Computed values

Calculations on CaZnPbAs2 (R-3m) with rev-vdW-DF2 yield a V/N of 25 Å³ per atom.
With r2SCAN+rVV10, we obtain for Rb5Ce2GdS8 (Cm) a V/N of 29 Å³ per atom.